We ran PBEsol on a N_{O} center (next to 1 Mg and 3 Zn) in ZnMgO2 (space group Pmn2_1) (6.25% N doping, +1% biaxial strain in the (001) plane ({100} in the parent tetragonal cell)) and found that its lattice constant a is 3.301 Å, its lattice constant b is 5.527 Å, its lattice constant c is 5.461 Å, its mean distance from the doped site to its 4 nearest neighbours is 1.987 Å and its change in volume per atom is 0.145 %.